| formula | case | method | remark | ΔEB(Ge 2p) relative to the perfect crystal (initial state, mean of 6 atoms 2.8 Å from the defect centre) [eV] |
|---|---|---|---|---|
| zinc blende SiGe | Zn interstitial, ordered alloy, q = +2 | r2SCAN | such values missed their lab check; one k-point can split like atoms by about 0.3 eV | 0.81 |